DFT results

ZrIrBe [P-62m] by r²SCAN → density 10.41 g/cc, cohesive energy of the solid 6.19 eV atom⁻¹, total DOS at the Fermi energy 0.791 per eV per atom
Na3Ni4O8 [P1] by PBE+U → density 4.37 g/cc, total DOS at the Fermi energy 0.20 per eV per atom
Ti2ReNi9 [R-3m] by r²SCAN → density 9.83 g/cc, energy relative to competing phases 43 meV atom⁻¹, cohesive energy of the solid 5.18 eV atom⁻¹, total DOS at the Fermi energy 0.60 per eV per atom
Na2NiS2 [Cmc21] by r2SCAN+rVV10 → density 3.06 g/cc, energy relative to competing phases 1 meV atom⁻¹, cohesive energy of the solid 3.63 eV atom⁻¹
La2Ni9Zn8 [R-3m] by r²SCAN → density 8.29 g/cc, cohesive energy of the solid 3.55 eV atom⁻¹, total DOS at the Fermi energy 0.412 per eV per atom
AsO2Cl3 [Cc] by r²SCAN → density 2.30 g/cc, energy relative to competing phases 141 meV atom⁻¹, cohesive energy of the solid 2.66 eV atom⁻¹
InVO4 [Cmcm] by r2SCAN+rVV10 → density 4.77 g/cc, energy relative to competing phases -57 meV atom⁻¹, cohesive energy of the solid 5.48 eV atom⁻¹; vs experiment: InVO4 (phase not stated): density 4.61 g/cm³ (crystalline phase)
K2PdP2 [Cmcm] by r2SCAN+rVV10 → density 3.19 g/cc, energy relative to competing phases -64 meV atom⁻¹, cohesive energy of the solid 3.30 eV atom⁻¹; vs experiment: density 3.142 g/cm³ (K2PdAs2 type, X-ray)
TiSiB [Pnma] by r²SCAN → density 4.47 g/cc, energy relative to competing phases 403 meV atom⁻¹, cohesive energy of the solid 5.61 eV atom⁻¹, total DOS at the Fermi energy 0.44 per eV per atom
BiSc4Te3 [P-6m2], no spin by r²SCAN → density 6.09 g/cc, cohesive energy of the solid 4.38 eV atom⁻¹, total DOS at the Fermi energy 0.525 per eV per atom
GdNi8BeSi4 [I4/mcm] by r²SCAN → density 7.53 g/cc, cohesive energy of the solid 5.17 eV atom⁻¹, total DOS at the Fermi energy 0.63 per eV per atom
alpha-NaOH [Cmcm] by r2SCAN+rVV10 → density 2.17 g/cc, energy relative to competing phases 12 meV atom⁻¹, cohesive energy of the solid 3.56 eV atom⁻¹; vs experiment: density 2.03 g/cm³, cohesive energy 999.75 kJ/mol (298 K)
Ti2ReFe [Fm-3m] by GGA-PBE → density 9.89 g/cc, energy relative to competing phases 30 meV atom⁻¹, cohesive energy of the solid 6.20 eV atom⁻¹, total DOS at the Fermi energy 0.58 per eV per atom
TiNb [Fd-3m] by GGA-PBE → density 6.60 g/cc, cohesive energy of the solid 6.09 eV atom⁻¹, total DOS at the Fermi energy 1.86 per eV per atom
ThO2 [P4/nmm] by GGA-PBE → density 10.36 g/cc, energy relative to competing phases 231 meV atom⁻¹, cohesive energy of the solid 7.83 eV atom⁻¹; vs experiment: ThO2 (Fm-3m): density 10.01 g/cm³ (bulk density of ceramic product); ThO2 (cubic, Fm-3m): cohesive energy 7.95 eV per atom (atomization enthalpy at 298 K, thermochemical cycle)
Sr4V3O9 [Immm] by GGA-PBE → density 5.11 g/cc, energy relative to competing phases 27 meV atom⁻¹, cohesive energy of the solid 5.82 eV atom⁻¹, total DOS at the Fermi energy 0.30 per eV per atom
full-Heusler Li2CaSn by r²SCAN → density 3.46 g/cc, energy relative to competing phases -53 meV atom⁻¹, cohesive energy of the solid 2.70 eV atom⁻¹
Heusler Ni2MnAl by r²SCAN → density 6.91 g/cc, energy relative to competing phases -16 meV atom⁻¹, cohesive energy of the solid 4.53 eV atom⁻¹, total DOS at the Fermi energy 0.77 per eV per atom
Na2PuF6 [Immm] by r²SCAN → density 5.50 g/cc, energy relative to competing phases 7 meV atom⁻¹, cohesive energy of the solid 4.73 eV atom⁻¹
K3MnSe4 [I-43m] by r²SCAN → density 3.27 g/cc, energy relative to competing phases 134 meV atom⁻¹, cohesive energy of the solid 2.98 eV atom⁻¹
Zn(OH)2 [P21] by r2SCAN+rVV10 → density 3.94 g/cc, energy relative to competing phases 29 meV atom⁻¹, cohesive energy of the solid 3.69 eV atom⁻¹; vs experiment: Zn(OH)2 (orthorhombic, P212121): density 3.05 g/cm³ (298 K)
Hf2IrTe2 [R-3m] by r2SCAN+rVV10 → density 10.44 g/cc, energy relative to competing phases 297 meV atom⁻¹, cohesive energy of the solid 5.90 eV atom⁻¹, total DOS at the Fermi energy 0.30 per eV per atom
BeMnO2 [Pna21] by r²SCAN → density 4.23 g/cc, energy relative to competing phases 49 meV atom⁻¹, cohesive energy of the solid 5.57 eV atom⁻¹
MgSeO3 [R-3] by r2SCAN+rVV10 → density 3.87 g/cc, cohesive energy of the solid 4.41 eV atom⁻¹